Relaxed structures from a DFT study of interstitial N at the threading mixed (a+c) dislocation in GaN (P63mc)

They can include metastable forms and reference structures, such as a clean host or a free molecule. Learned potentials proposed many of the starting structures, and made any amorphous part.

The defect in the dipole's cell (Ga336N337, charge +1), relaxed in r2SCAN:
673
Lattice="19.2073 -19.3712 2.4399 18.9034 19.3712 -3.2153 0 0 10.3674" pbc="T T T"
N 21.714 9.225 -1.783
N 16.964 11.986 -1.842
N 20.177 11.988 -1.753
N 23.343 12.008 -1.802
N 15.457 14.836 -1.771
N 18.726 14.767 -1.648
N 21.924 14.77 -1.637
Ga 28.034 7.483 -1.54
Ga 13.692 10.135 -1.506
Ga 15.303 7.273 -1.36
Ga 26.451 10.185 -1.392
N 20.619 17.538 -1.432
N 17.431 17.565 -1.447
Ga 16.904 10.109 -1.254
Ga 15.351 12.938 -1.277
Ga 26.601 4.753 -1.169
Ga 24.906 7.449 -1.226
Ga 23.301 10.174 -1.191
Ga 24.943 12.929 -1.196
Ga 18.549 7.348 -1.135
Ga 21.752 7.402 -1.095
Ga 20.119 10.138 -1.146
Ga 18.582 12.897 -1.115
Ga 21.78 12.915 -1.09
Ga 23.49 4.675 -0.963
Ga 17.145 15.69 -0.993
Ga 20.326 4.619 -0.919
Ga 20.359 15.674 -0.935
Ga 28.56 2.138 -0.839
Ga 35.326 0.953 -0.656
Ga 25.419 1.967 -0.744
Ga 19.068 18.446 -0.718
Ga 32.221 1.225 -0.649
Ga 19.136 1.825 -0.625
Ga 22.284 1.883 -0.645
N 32.557 4.772 -0.431
Ga 21.052 -0.919 -0.293
Ga 24.192 -0.865 -0.333
N 7.077 4.64 -0.263
Ga 29.452 -3.376 -0.078
Ga 12.853 0.532 -0.123
Ga 34.157 3.761 -0.148
N 10.355 4.565 -0.091
Ga 9.881 0.839 0.036
Ga 6.727 0.913 0.043
N 8.866 7.392 -0.027
Ga 26.22 -3.597 0.072
Ga 3.559 0.92 0.051
N 31.293 -4.423 0.161
N 29.547 4.838 0.218
N 10.54 10.191 0.163
Ga 16.809 -3.798 0.317
Ga 5.438 3.694 0.272
Ga 8.651 3.658 0.346
N 12.125 7.3 0.256
N 13.732 4.385 0.428
N 27.977 7.499 0.398
Ga 28.046 -6.357 0.462
Ga 7.21 6.465 0.479
N 13.746 10.126 0.464
Ga 11.93 3.562 0.574
N 15.337 7.256 0.612
N 26.408 10.202 0.551
N 12.218 -4.76 0.717
Ga 31.174 4.101 0.657
Ga 10.43 6.398 0.672
N 24.883 7.444 0.719
N 16.928 10.106 0.711
N 15.403 12.94 0.691
Ga 15.414 -6.582 0.826
Ga 31.289 -6.314 0.807
N 26.572 4.733 0.771
Ga 29.606 6.646 0.843
N 18.566 7.325 0.827
N 20.118 10.139 0.81
N 23.278 10.182 0.759
N 18.586 12.913 0.844
N 24.9 12.959 0.753
N 17.126 4.493 0.931
N 21.751 7.389 0.857
Ga 12.098 9.173 0.917
N 21.757 12.936 0.862
N 33.43 -1.674 0.961
N 20.352 4.586 1.04
N 23.495 4.655 0.986
Ga 13.681 6.267 1.046
Ga 28.022 9.303 1.034
N 17.16 15.72 0.968
N 20.334 15.707 1.02
N 28.62 2.078 1.097
Ga 13.756 11.978 1.127
N 7.556 -7.369 1.219
Ga 13.861 -4.053 1.18
N 25.436 1.948 1.211
Ga 15.302 9.137 1.219
N 19.035 18.49 1.236
Ga 12.29 -6.572 1.32
N 9.232 -4.655 1.255
Ga 33.053 -3.554 1.271
N 30.27 -0.341 1.252
N 35.342 1.018 1.306
N 32.248 1.359 1.274
N 19.164 1.779 1.333
N 22.314 1.85 1.311
Ga 26.494 6.573 1.281
Ga 24.879 9.273 1.322
N 27.188 -0.674 1.443
N 16.011 1.631 1.353
Ga 28.169 3.896 1.356
Ga 16.961 6.384 1.414
Ga 18.523 9.191 1.414
Ga 21.72 9.237 1.448
Ga 16.964 11.96 1.376
Ga 23.347 12.006 1.433
Ga 15.514 14.772 1.434
Ga 10.701 -9.221 1.475
N 6.162 -4.595 1.487
Ga 20.189 6.454 1.545
Ga 23.361 6.508 1.5
Ga 20.171 11.978 1.474
N 11.204 -1.98 1.56
N 24.221 -0.9 1.622
Ga 15.591 3.504 1.585
Ga 25.102 3.792 1.647
Ga 18.726 14.741 1.574
Ga 21.913 14.753 1.593
N 8.056 -1.842 1.68
N 14.768 -1.372 1.702
N 17.91 -1.06 1.724
N 21.081 -0.96 1.664
Ga 35.108 -0.872 1.719
Ga 18.803 3.65 1.742
Ga 9.172 -6.492 1.764
Ga 10.838 -3.818 1.841
N 30.219 -3.053 1.842
N 4.89 -1.825 1.758
Ga 32.057 -0.594 1.797
N 12.835 0.566 1.807
Ga 21.981 3.714 1.755
N 34.135 3.858 1.787
Ga 17.426 17.526 1.779
Ga 20.599 17.514 1.795
Ga 27.078 1.185 1.935
N 19.905 -3.749 2.03
N 23.081 -3.699 1.97
N 26.344 -3.619 2.05
N 3.585 0.945 2.006
N 6.752 0.943 1.998
N 9.896 0.883 1.988
Ga 23.944 0.98 2.023
Ga 30.382 1.6 1.974
N 23.064 -14.722 2.13
Ga 7.77 -3.701 2.126
Ga 28.868 -1.223 2.065
Ga 17.668 0.828 2.104
Ga 20.797 0.917 2.074
Ga 33.848 2.002 2.11
N 19.889 -14.723 2.183
N 21.651 -6.48 2.207
N 24.858 -6.431 2.219
N 5.464 3.721 2.23
N 21.633 -11.975 2.276
N 24.833 -11.961 2.276
N 23.288 -9.21 2.286
N 16.793 -3.884 2.254
Ga 4.631 -3.684 2.25
Ga 14.657 0.572 2.251
N 8.682 3.697 2.309
N 16.762 -14.671 2.354
N 18.472 -11.973 2.419
N 20.106 -9.244 2.364
N 26.509 -9.182 2.371
N 18.495 -6.538 2.375
N 28.106 -6.364 2.436
Ga 19.559 -1.883 2.443
Ga 22.711 -1.826 2.39
Ga 25.858 -1.738 2.375
Ga 12.882 -1.401 2.405
Ga 9.706 -1.003 2.385
N 7.234 6.488 2.439
Ga 19.597 -18.458 2.515
Ga 16.398 -2.038 2.532
Ga 3.339 -0.922 2.487
Ga 6.517 -0.928 2.45
N 11.96 3.59 2.532
N 31.044 3.761 2.477
N 16.948 -9.256 2.608
N 10.465 6.42 2.638
Ga 21.468 -15.686 2.722
N 15.336 -11.937 2.723
Ga 21.527 -4.614 2.706
Ga 24.732 -4.552 2.711
N 29.886 -3.851 2.731
Ga 11.564 1.692 2.722
Ga 2.035 1.845 2.729
Ga 8.382 1.815 2.733
Ga 5.206 1.85 2.715
Ga 18.326 -15.684 2.818
N 15.358 -6.559 2.764
N 31.413 -6.367 2.803
Ga 32.67 4.687 2.812
N 29.545 6.57 2.778
Ga 20.063 -12.92 2.936
Ga 23.225 -12.905 2.864
Ga 21.71 -10.147 2.949
Ga 24.888 -10.118 2.943
Ga 23.267 -7.354 2.873
Ga 18.412 -4.682 2.861
N 12.132 9.172 2.889
N 13.799 -9.232 2.99
Ga 20.11 -7.406 2.958
Ga 26.473 -7.316 2.963
Ga 27.993 -4.493 3.012
N 13.745 -3.781 2.999
Ga 7.096 4.61 2.958
N 13.741 6.278 3.024
N 27.976 9.268 2.973
Ga 18.562 -10.165 3.111
Ga 28.095 -10.123 3.087
Ga 10.359 4.519 3.121
N 13.784 11.99 3.101
Ga 16.937 -12.894 3.153
N 12.21 -11.88 3.162
Ga 16.985 -7.438 3.229
Ga 29.729 -7.304 3.231
N 33.166 -3.576 3.245
N 26.447 6.514 3.224
Ga 8.853 7.368 3.189
N 15.336 9.135 3.189
N 12.228 -6.52 3.26
Ga 15.335 -4.72 3.325
N 28.086 3.765 3.299
N 24.856 9.251 3.268
N 16.989 11.968 3.342
Ga 15.423 -10.14 3.427
N 10.646 -9.193 3.416
Ga 29.67 4.779 3.447
N 16.989 6.364 3.38
N 23.335 6.47 3.449
N 18.541 9.184 3.374
N 21.718 9.223 3.401
Ga 10.507 10.162 3.375
N 20.187 11.983 3.43
N 23.347 12.006 3.382
N 15.544 14.8 3.405
N 15.541 3.51 3.527
N 20.184 6.428 3.501
Ga 12.086 7.271 3.467
N 18.753 14.759 3.535
N 21.933 14.768 3.547
Ga 13.831 -12.797 3.552
Ga 31.577 -4.596 3.638
N 25.051 3.724 3.592
Ga 28.036 7.479 3.64
Ga 13.854 -7.436 3.656
N 9.113 -6.454 3.707
N 35.095 -0.835 3.672
N 32.076 -0.618 3.714
N 18.768 3.617 3.7
N 21.94 3.668 3.708
Ga 13.765 4.4 3.663
Ga 13.714 10.105 3.685
N 17.454 17.556 3.739
Ga 12.276 -10.089 3.842
N 10.746 -3.737 3.776
Ga 15.31 7.261 3.827
Ga 26.453 10.184 3.791
N 20.628 17.537 3.752
N 28.769 -1.589 3.865
N 27.044 1.071 3.893
N 30.274 1.311 3.9
Ga 16.915 10.097 3.932
Ga 15.386 12.913 3.911
Ga 12.363 -4.72 3.962
N 20.749 0.865 4.027
N 23.893 0.924 3.979
Ga 26.607 4.744 4.015
Ga 18.553 7.343 4.05
Ga 24.908 7.447 3.958
Ga 20.124 10.134 4.039
Ga 23.303 10.172 3.993
Ga 24.945 12.929 3.988
Ga 10.719 -7.401 4.109
N 7.707 -3.653 4.072
N 17.623 0.785 4.053
N 33.79 2.062 4.067
Ga 17.085 4.543 4.146
Ga 21.754 7.401 4.089
Ga 18.596 12.891 4.07
Ga 21.785 12.914 4.093
N 4.584 -3.645 4.201
Ga 33.46 -1.767 4.196
N 14.62 0.543 4.183
Ga 23.492 4.676 4.224
Ga 17.181 15.68 4.198
Ga 20.372 15.672 4.25
N 22.666 -1.881 4.343
N 25.802 -1.811 4.326
N 12.831 -1.332 4.341
N 9.649 -0.952 4.344
Ga 28.606 2.093 4.342
Ga 20.328 4.618 4.266
N 19.513 -1.939 4.398
N 3.292 -0.88 4.442
N 6.462 -0.881 4.406
N 19.619 -18.424 4.471
Ga 7.582 -7.368 4.46
Ga 9.262 -4.682 4.499
N 16.399 -2.116 4.483
Ga 30.28 -0.696 4.458
Ga 35.313 0.95 4.526
Ga 32.138 1.201 4.516
Ga 22.287 1.884 4.539
Ga 25.426 1.969 4.457
Ga 19.077 18.444 4.467
Ga 15.989 1.706 4.577
Ga 19.138 1.824 4.559
N 21.488 -15.66 4.675
N 21.487 -4.653 4.659
Ga 6.159 -4.612 4.723
N 24.724 -4.589 4.671
Ga 27.326 -0.734 4.726
N 11.503 1.775 4.68
N 1.983 1.886 4.684
N 5.161 1.89 4.67
N 8.343 1.863 4.69
N 32.595 4.824 4.741
N 18.334 -15.648 4.769
N 23.238 -12.886 4.819
N 23.261 -7.367 4.829
N 18.341 -4.737 4.806
Ga 11.153 -2.071 4.793
N 20.059 -12.9 4.886
N 21.702 -10.142 4.9
N 24.902 -10.109 4.901
N 20.073 -7.422 4.906
N 26.503 -7.311 4.926
Ga 8.027 -1.878 4.907
Ga 14.742 -1.288 4.94
Ga 17.889 -0.997 4.946
Ga 21.057 -0.919 4.891
Ga 24.202 -0.856 4.852
N 7.077 4.637 4.92
N 28.108 -4.453 4.974
Ga 4.865 -1.848 4.986
Ga 34.157 3.762 5.025
N 16.912 -12.864 5.096
N 18.532 -10.16 5.056
N 28.121 -10.117 5.052
Ga 12.854 0.531 5.061
N 10.357 4.563 5.093
Ga 18.083 -17.515 5.225
N 16.921 -7.466 5.172
N 29.764 -7.308 5.204
Ga 23.053 -3.663 5.188
Ga 9.882 0.838 5.22
Ga 3.558 0.919 5.234
Ga 6.727 0.912 5.227
N 8.864 7.383 5.156
N 15.222 -4.808 5.262
Ga 19.889 -3.707 5.259
Ga 26.299 -3.587 5.26
N 10.534 10.175 5.346
Ga 19.947 -14.758 5.417
Ga 23.101 -14.75 5.358
N 15.369 -10.155 5.367
Ga 21.651 -6.454 5.439
Ga 24.842 -6.411 5.444
N 29.517 4.854 5.39
N 12.126 7.297 5.441
N 13.762 -12.841 5.491
Ga 21.665 -11.987 5.508
Ga 24.844 -11.973 5.5
Ga 23.294 -9.204 5.514
Ga 16.814 -3.798 5.499
Ga 5.438 3.693 5.456
Ga 8.652 3.657 5.53
Ga 16.854 -14.71 5.601
Ga 20.134 -9.235 5.6
Ga 26.496 -9.182 5.589
N 13.782 -7.469 5.596
Ga 18.517 -6.507 5.614
Ga 28.091 -6.367 5.637
N 31.545 -4.525 5.56
N 13.735 4.384 5.614
N 27.968 7.505 5.581
Ga 18.53 -11.987 5.659
Ga 7.208 6.46 5.662
N 13.742 10.132 5.655
N 26.404 10.204 5.735
N 12.214 -10.122 5.782
Ga 16.998 -9.263 5.849
Ga 29.863 -3.59 5.812
Ga 11.931 3.561 5.758
Ga 31.184 4.229 5.78
N 15.338 7.258 5.798
N 12.219 -4.76 5.9
Ga 10.43 6.395 5.856
N 24.885 7.437 5.903
N 16.926 10.108 5.896
N 23.278 10.18 5.943
N 15.386 12.942 5.876
N 24.897 12.96 5.936
Ga 15.405 -11.969 5.961
N 10.655 -7.421 6.049
Ga 15.416 -6.581 6.009
Ga 31.365 -6.433 6.048
N 26.58 4.715 5.957
Ga 29.593 6.66 6.024
N 18.568 7.325 6.012
N 21.756 7.385 6.042
N 20.118 10.138 5.995
N 18.581 12.913 6.028
N 21.754 12.936 6.046
N 17.129 4.493 6.116
Ga 12.095 9.172 6.101
Ga 13.857 -9.258 6.234
N 33.496 -1.708 6.153
N 30.4 -1.513 6.201
N 20.357 4.584 6.225
N 23.511 4.639 6.174
Ga 13.682 6.267 6.23
Ga 28.018 9.307 6.218
N 17.134 15.713 6.16
N 20.326 15.705 6.206
N 28.708 2.03 6.304
Ga 13.731 11.998 6.326
Ga 12.279 -11.915 6.407
N 7.558 -7.37 6.402
N 9.234 -4.655 6.439
Ga 13.863 -4.053 6.362
N 25.5 1.898 6.414
Ga 15.297 9.143 6.404
N 19.025 18.487 6.422
Ga 12.29 -6.572 6.504
Ga 33.192 -3.598 6.47
N 35.326 0.998 6.485
N 32.112 1.187 6.472
N 16.014 1.632 6.537
N 19.171 1.779 6.518
N 22.333 1.844 6.497
Ga 28.172 3.864 6.528
Ga 26.495 6.561 6.463
Ga 24.879 9.269 6.505
Ga 16.961 6.385 6.599
Ga 18.521 9.193 6.598
Ga 21.721 9.235 6.632
Ga 16.953 11.967 6.561
Ga 23.345 12.005 6.616
Ga 15.462 14.778 6.628
Ga 10.701 -9.221 6.658
N 6.166 -4.596 6.671
N 11.205 -1.98 6.744
N 27.403 -0.839 6.709
Ga 20.191 6.453 6.729
Ga 23.366 6.498 6.683
Ga 20.167 11.979 6.658
N 21.092 -0.96 6.848
N 24.248 -0.907 6.807
Ga 15.592 3.505 6.767
Ga 25.122 3.759 6.83
Ga 18.711 14.741 6.759
Ga 21.907 14.753 6.777
Ga 9.173 -6.491 6.948
N 4.894 -1.825 6.941
N 8.058 -1.842 6.864
N 14.77 -1.371 6.886
N 17.913 -1.059 6.907
Ga 35.123 -0.891 6.907
Ga 18.806 3.65 6.926
Ga 21.989 3.709 6.938
Ga 10.84 -3.818 7.025
Ga 31.989 -0.746 6.952
N 12.837 0.566 6.99
N 34.104 3.802 6.958
Ga 17.41 17.524 6.961
Ga 20.593 17.513 6.979
N 23.068 -3.703 7.148
Ga 27.176 1.067 7.097
N 18.021 -17.467 7.18
N 19.901 -3.748 7.211
N 26.291 -3.666 7.218
N 3.584 0.945 7.19
N 6.752 0.944 7.182
N 9.896 0.884 7.172
Ga 23.969 0.971 7.208
Ga 30.477 1.93 7.249
N 23.063 -14.725 7.313
Ga 7.773 -3.701 7.31
Ga 17.672 0.829 7.287
Ga 20.807 0.916 7.257
Ga 33.799 1.93 7.256
N 19.89 -14.724 7.367
N 21.646 -6.481 7.391
N 24.846 -6.447 7.404
N 16.792 -3.882 7.437
Ga 4.636 -3.684 7.434
Ga 14.658 0.573 7.434
N 5.463 3.721 7.414
N 16.77 -14.667 7.545
N 21.632 -11.978 7.46
N 24.829 -11.97 7.458
N 20.105 -9.244 7.547
N 23.283 -9.217 7.469
Ga 25.877 -1.77 7.525
Ga 28.988 -1.738 7.476
N 8.681 3.698 7.493
N 18.475 -11.971 7.604
N 26.496 -9.208 7.551
N 18.495 -6.535 7.558
N 28.074 -6.454 7.595
Ga 19.564 -1.882 7.626
Ga 22.722 -1.829 7.571
Ga 12.883 -1.401 7.589
Ga 9.707 -1.002 7.568
Ga 6.519 -0.927 7.634
N 31.042 3.808 7.594
N 7.232 6.487 7.623
Ga 19.593 -18.457 7.699
N 29.599 -3.735 7.721
Ga 16.4 -2.036 7.715
Ga 3.343 -0.922 7.672
N 11.96 3.592 7.716
N 16.953 -9.249 7.791
N 10.463 6.423 7.822
Ga 21.468 -15.687 7.906
N 15.35 -11.919 7.903
N 15.357 -6.556 7.947
Ga 21.517 -4.615 7.887
Ga 24.696 -4.568 7.891
Ga 11.564 1.693 7.906
Ga 2.032 1.844 7.913
Ga 8.382 1.815 7.917
Ga 5.205 1.85 7.899
Ga 18.328 -15.686 8.003
Ga 23.222 -12.91 8.048
N 31.375 -6.399 7.997
Ga 18.409 -4.68 8.044
Ga 32.69 4.673 8.008
N 29.546 6.574 7.96
Ga 20.063 -12.922 8.12
Ga 21.707 -10.151 8.133
Ga 24.879 -10.132 8.127
Ga 20.107 -7.407 8.142
Ga 23.257 -7.364 8.056
Ga 26.448 -7.351 8.149
Ga 27.911 -4.585 8.065
Ga 7.095 4.61 8.142
N 12.121 9.182 8.073
N 13.8 -9.229 8.174
N 13.743 -3.779 8.181
N 13.737 6.284 8.208
N 27.975 9.27 8.157
Ga 16.94 -12.892 8.338
Ga 18.562 -10.163 8.295
Ga 28.089 -10.135 8.27
Ga 10.358 4.521 8.305
N 13.728 12.044 8.293
N 12.21 -11.876 8.35
Ga 16.986 -7.433 8.413
Ga 29.694 -7.323 8.422
N 12.227 -6.519 8.443
N 33.12 -3.571 8.417
N 26.445 6.518 8.406
Ga 8.851 7.369 8.373
N 15.319 9.154 8.374
Ga 15.334 -4.717 8.508
N 28.087 3.78 8.471
N 24.854 9.253 8.451
Ga 15.429 -10.128 8.61
N 10.643 -9.191 8.6
Ga 31.387 -4.517 8.591
N 16.984 6.37 8.563
N 23.334 6.469 8.632
Ga 12.083 7.279 8.65
N 18.533 9.191 8.558
Ga 10.496 10.174 8.559
Ga 13.851 -12.761 8.739
N 15.539 3.512 8.709
Ga 29.662 4.804 8.654
N 20.181 6.43 8.685
Ga 13.854 -7.433 8.84
N 25.054 3.718 8.773
Ga 13.763 4.403 8.845
N 9.112 -6.453 8.891
N 35.072 -0.837 8.863
N 32.016 -0.6 8.895
N 18.766 3.619 8.883
N 21.939 3.666 8.891
Ga 12.275 -10.083 9.025
N 10.745 -3.736 8.96
N 27.052 1.05 9.042
Ga 12.363 -4.718 9.146
N 30.287 1.439 9.075
N 17.621 0.786 9.236
N 20.747 0.864 9.209
N 23.89 0.916 9.162
N 33.827 2.068 9.204
Ga 10.718 -7.399 9.293
N 7.705 -3.653 9.256
Ga 17.082 4.547 9.328
N 4.581 -3.645 9.385
Ga 33.415 -1.76 9.365
N 28.889 -1.629 9.388
N 14.619 0.544 9.367
N 22.657 -1.886 9.524
N 25.791 -1.834 9.476
N 12.83 -1.332 9.525
N 9.648 -0.951 9.528
Ga 7.58 -7.367 9.644
N 19.508 -1.94 9.58
N 3.288 -0.88 9.626
N 6.46 -0.881 9.59
N 19.613 -18.426 9.655
Ga 9.26 -4.681 9.683
N 16.397 -2.116 9.666
Ga 30.27 -0.415 9.726
N 21.468 -4.658 9.842
Ga 15.988 1.708 9.76
N 21.484 -15.661 9.86
Ga 6.156 -4.611 9.907
N 24.67 -4.599 9.857
Ga 27.244 -0.694 9.903
N 11.502 1.776 9.864
N 1.985 1.887 9.867
N 5.161 1.892 9.854
N 8.342 1.864 9.873
N 18.325 -15.656 9.953
N 23.234 -12.888 10.003
N 23.246 -7.375 10.013
N 18.334 -4.74 9.99
N 27.909 -4.522 10.044
Ga 11.152 -2.07 9.977
N 20.054 -12.905 10.07
N 21.696 -10.147 10.085
N 24.894 -10.115 10.086
N 20.065 -7.428 10.09
N 26.476 -7.326 10.117
Ga 8.025 -1.878 10.091
Ga 14.74 -1.288 10.123
Ga 17.886 -0.996 10.129
N 18.525 -10.168 10.241
N 28.114 -10.119 10.236
Ga 4.862 -1.848 10.17
N 16.899 -12.885 10.281
Ga 18.071 -17.522 10.408
N 16.917 -7.47 10.356
N 29.713 -7.298 10.395
N 15.218 -4.809 10.446
Ga 19.879 -3.708 10.445
Ga 23.025 -3.665 10.378
Ga 23.099 -14.752 10.542
Ga 19.94 -14.762 10.601
N 15.366 -10.163 10.552
Ga 21.641 -6.458 10.623
Ga 24.822 -6.419 10.627
N 13.76 -12.858 10.679
Ga 21.661 -11.991 10.692
Ga 24.841 -11.976 10.685
Ga 23.287 -9.209 10.699
Ga 16.832 -14.739 10.777
Ga 18.521 -11.998 10.842
Ga 20.128 -9.24 10.784
Ga 26.487 -9.188 10.775
N 13.78 -7.471 10.78
Ga 18.512 -6.509 10.799
N 12.214 -10.123 10.964
Ga 16.995 -9.267 11.034
Ga 15.403 -11.976 11.151
N 10.655 -7.421 11.232
Ga 13.856 -9.259 11.419
Ga 12.281 -11.914 11.592
N 18.028 -17.468 12.362
